As4 Ge1 Mg3 Rb2 (space group C222) by HSE06 => calculated VBM–CBM gap 1.25 eV
Br18 Cs1 Er1 Ta6 (space group P-31c) by r²SCAN+rVV10 (remark: 4f levels left out) => calculated E_g^dir 1.31 eV, calculated SOC-corrected band gap 1.22 eV, calculated direct band gap with SOC 1.22 eV
Al1 Ca2 Ge1 P1 (space group P21/m) by r²SCAN => principal component of the electric field gradient at the aluminum site 0.59 ×10²¹ V/m², asymmetry parameter of the electric field gradient at Al 0.94, magnitude of the Al quadrupole coupling constant 2.09 MHz, highest Al NQR frequency 0.558 MHz, principal component of the electric field gradient at the germanium site 2.45 ×10²¹ V/m², asymmetry parameter of the electric field gradient at Ge 0.73
Ge2 Hf1 O7 Pb1 (space group C2) by r²SCAN => E_above_hull 32 meV per atom, energy of cohesion 5.61 eV per atom, mass density 6.99 g/cm^3, DFT+SOC formation energy -2.226 eV per atom
Ra2LaMoO6 (space group C2/m) by r²SCAN+U => calculated VBM–CBM gap 0.96 eV
Ag1 Se3 Sr1 Tm1 (space group P21/m) by r²SCAN+rVV10 => average Bader volume per Ag atom 19.2 Å^3, average Bader volume per Sr atom 19.4 Å^3, average Bader volume per Tm atom 14.9 Å^3, average Bader volume per Se atom 32.8 Å^3
La2 Pd5 Pt5 (space group Pmmm) by r²SCAN => imaginary part of the interband dielectric function at 0.5 eV 55, imaginary part of the interband dielectric function at 0.75 eV 24, imaginary part of the interband dielectric function at 1 eV 32, imaginary part of the interband dielectric function at 1.25 eV 34, imaginary part of the interband dielectric function at 1.5 eV 34, imaginary part of the interband dielectric function at 2 eV 24
Ge2 Sc5 (space group C2/c) by r²SCAN => Sc 3d contribution to N(E_F) in states per eV per Sc atom 0.71, Ge 4s contribution to N(E_F) in states per eV per Ge atom 0.005, Ge 4p contribution to N(E_F) in states per eV per Ge atom 0.081
La2 O6 Pu1 (space group Immm) by r²SCAN+U => mean net atomic charge of La from Bader analysis 2.17 e, mean net atomic charge of Pu from Bader analysis 2.69 e, mean net atomic charge of O from Bader analysis -1.17 e
P2 Sr2 Zn1 (space group Cmc21) by r²SCAN+rVV10 => electron effective mass m* 0.37 m_0
La21Mn8Si7C12 (space group Fm-3m) by r²SCAN => calculated VBM–CBM gap 0.00 eV
Ti3W2O12 (space group Pbcn) by r²SCAN => hole effective mass along c 3.3 m_0, hole effective mass along b 3.3 m_0, effective mass of holes in the a direction 8.2 m_0
MnInVF6 (space group C2) by r²SCAN+U => valence-band effective DOS at room temperature 1.9e+20 cm^-3, VB1–VB2 splitting in the spin channel of the VBM 0.14 eV, magnitude of the VBM offset between spin channels 0.75 eV
Ni5 Pt1 Rh6 (space group Cmmm) by r²SCAN => average Bader volume per Ni atom 10.5 Å^3, average Bader volume per Rh atom 14.2 Å^3, average Bader volume per Pt atom 16.1 Å^3
As25 Ga27 N2 (space group R3m) by r²SCAN => As 4p orbital occupancy per atom 3.6, centre of gravity of the occupied As 4p states with respect to the Fermi energy -3.06 eV, N 2p orbital occupancy per atom 4.1, centre of gravity of the occupied N 2p states with respect to the Fermi energy -4.43 eV
La1 Mo4 O14 Y3 (space group P-1) by r²SCAN+U shifted to the HSE06 gap => refractive index for 589 nm light polarised at an angle of 46° to the b-axis 2.27, refractive index at 589 nm for light polarized at 38° to a 2.28, refractive index at 589 nm at 15° to the c axis 2.41